DFT results

Q: What does rev-vdW-DF2 give for the band of the Si-O stretch of OH bonded to Si (mixed with the motion of the slab's own bonds; 3 modes per cell) at the reacting site after the step O-HfCl3* + O → O-HfOCl2* + Cl (earlier: HfCl4 binds at O-H and loses Cl as HCl) on α-cristobalite SiO2(101) with 4.9 single silanols per nm² (1.6 nm² cell) (remark: the product may have lower forms)?
A: The d_avg of the bonds involved in the stretching mode is 1.626 Å.

Q: What does DFT-PBEsol give for the band of the antisymmetric Ge-H stretch of GeH2 bonded to two Ge (mixed with the Ge-H stretch of GeH2 bonded to Ge; one mode per cell) at the reacting site after the step Ge2H6(g) → Ge2H5* + H* (at the two atoms of one dimer (bare Ge and bare Ge)) on clean Si(001)-(2×1) surface (lateral cell size 2.4 nm²) (remark: the product may have lower forms)?
A: The d_avg of the bonds involved in the stretching mode is 1.538 Å.

Q: What does r2SCAN+rVV10 give for the band of the Al-Cl stretch of Cl bonded to Al (mixed with the Zn-O stretch of O bonded to Al and two Zn; one mode per cell) at the reacting site after the step O-H* + O-AlCl2* → (O)2AlCl* + HCl (earlier: AlCl3 monomer binds at O-H and loses Cl as HCl) on amorphous InGaZnO4 with 6.9 OH per nm² (1.2 nm² cell) (remark: one small patch, and a learned potential made the glass; other bonds also changed, which the equation doesn't show; the product may have lower forms)?
A: The d_avg of the bonds involved in the stretching mode is 2.157 Å and the longitudinal interatomic force constant (Cartesian IFC) of the bond is 9.9 eV/Å².

Task: estimate the DFT-PBEsol result for the band of the antisymmetric Si-N stretch of NH bonded to two Si (one mode per cell) at the reacting site after the step Ru(dmbd)(CO)3 → Ru(dmbd)(CO)2* + CO (dmbd = 2,3-dimethylbutadiene) on β-Si3N4(0001) with 6.0 NH2 and 6.0 NH per nm² (1.5 nm² cell) (remark: the product may have lower forms).
Answer: d_avg of the bonds involved in the stretching mode 1.716 Å